DFT results

Within r²SCAN+rVV10, monoclinic Cs3 Ga1 S3 (C2/m) is found to have a volumetric mass density of 3.92 g cm⁻³.
Within DFT (r2SCAN), tetragonal Ca2 Sn3 (P4/mbm) is found to have a mean net atomic charge of Ca from Bader analysis of 1.37 e and a mean net atomic charge of Sn from Bader analysis of -0.92 e.
monoclinic Ba2 Se8 Ti3 (C2/m) was studied in r²SCAN+rVV10 shifted to the HSE06 gap, where its calculated E_onset − Eg equals 0.02 eV, its lowest photon energy with direct absorption coefficient α_dir ≥ 10 μm⁻¹ equals 1.58 eV, its direct absorption coefficient at 589 nm equals 25 per μm and its η_max of an ideal 0.5 μm thick solar cell (direct transitions only) equals 32.2 %.
Within DFT (r2SCAN), AcAg2BSe4 (I222) is found to have an average volume per atom of 23 Å³/atom.
CaTeO3 (P21/c) was studied in DFT (r2SCAN), where its distance between the nearest tellurium and oxygen atoms equals 1.85 angstrom and its distance between the nearest calcium and oxygen atoms equals 2.22 angstrom.
orthorhombic Mg1 Ni1 O9 P2 V1 (Pnma) was studied in r²SCAN+U, where its formation enthalpy equals -2.5 eV per atom.
Within DFT (r2SCAN), Ca6CoN5 (P63/mcm) is found to have a mean net atomic charge of Ca from Bader analysis of 1.42 e, a mean net atomic charge of Co from Bader analysis of 0.73 e and a mean net atomic charge of N from Bader analysis of -1.85 e.
Within hybrid DFT (HSE06), monoclinic Na3BO3 (sodium orthoborate) (P2_1/c) is found to have a calculated Eg^dir of 4.93 eV and a calculated band gap with SOC of 4.83 eV.
Within DFT (r2SCAN), orthorhombic Co1 Ni1 Pd1 S4 (Imma) is found to have an unscreened intraband plasma energy of 3.16 eV, an energy of the lowest plasmon mode of 5.13 eV, an opaque-surface solar absorptance α_sol of 48 %, a T_vis of a 10 nm film of 27 %, a hyperbolic window width of 0.00 eV and an average imaginary part of the interband relative permittivity (800–2500 nm) of 26.
Within DFT (r2SCAN), Tb3Pt2Ga9 (Immm) is found to have a real part of the relative permittivity at 633 nm of 3.7 and an Im(ε) at 633 nm of 24.
Within DFT (r2SCAN), orthorhombic Ga1 In5 La2 (Amm2) is found to have a bulk modulus B0 of 57 GPa.
Hf2CoZn (P4/mmm) was studied in DFT (r2SCAN), where its L* equals 76, its a* equals 1, its b* (CIELAB color) equals 2 and its chroma C* equals 3.
cubic Ge1 Ru2 Ti1 (Fm-3m) was studied in r²SCAN + SOC, where its valence-band spin-orbit splitting ΔSO equals 0.044 eV, its VB spin splitting equals 0.00 meV, its spin-splitting parameter α of the valence band equals 0.00 eV Å, its SOC-induced conduction-band spin splitting equals 0.00 meV and its spin-splitting coefficient αCB equals 0.00 eV Å.
Within DFT (r2SCAN), orthorhombic Rh1 Sn3 (Cmce) is found to have a real part of the relative permittivity at 633 nm of 2.1 and an Im(ε) at 633 nm of 30.
Within r²SCAN+rVV10, monoclinic C7H4N4S (P2_1/c) is found to have a hole effective mass along [010] of 3.1 mₑ, a hole effective mass at 23° from [101] of 3.5 mₑ and a hole effective mass at 20° from [10−1] of 4.5 mₑ.
L12 ScGa3 (Pm-3m) was studied in DFT (r2SCAN), where its distance between the nearest scandium and gallium atoms equals 2.88 angstrom.
Within r²SCAN+U, monoclinic La1 Mo1 O4 (C2/c) is found to have a hull distance of 10 meV/atom and a volumetric mass density of 6.01 g cm⁻³.
hexagonal Sc1 Ti3 (P6_3/mmc) was studied in DFT (r2SCAN), where its nearest-neighbour Ti–Ti distance equals 2.90 angstrom and its distance between the nearest scandium and titanium atoms equals 2.97 angstrom.
cubic Am1 Ba2 Cr1 O6 (Fm-3m) was studied in r²SCAN+U, where its net magnetic moment μ equals 0.1 μB per atom.
Within DFT (r2SCAN), tetragonal Cu3 Pd1 Pt12 (P4/mmm) is found to have a reflectivity at 450 nm of 68 %, a reflectivity at 550 nm of 74 %, a reflectivity at 633 nm of 75 % and a reflectivity at 650 nm of 76 %.
FeB-type YNi (Pnma) was studied in DFT (r2SCAN), where its plasma frequency equals 3.54 eV, its √⟨v_F²⟩ equals 3.73 ×10⁵ m/s, its ρ0 × λ equals 15.6 ×10⁻¹⁶ Ω m², its lowest plasma frequency ωp equals 2.72 eV, its plasma frequency along the direction where it is highest equals 3.95 eV and its ρλ product along the best axis equals 12.4 ×10⁻¹⁶ Ω m².
CuAsTe2 (Pnma) was studied in r²SCAN+rVV10, where its mean net atomic charge of Cu from Bader analysis equals 0.19 e, its mean net atomic charge of As from Bader analysis equals 0.13 e and its mean net atomic charge of Te from Bader analysis equals -0.16 e.
tetragonal Mn1 Rh6 Sc1 (P4/mmm) was studied in DFT (r2SCAN), where its (ρλ)_max (worst transport axis) equals 12.1 ×10⁻¹⁶ Ω m².
RbK5H6 (C2/m) was studied in DFT (r2SCAN), where its average electron effective mass equals 0.53 mₑ.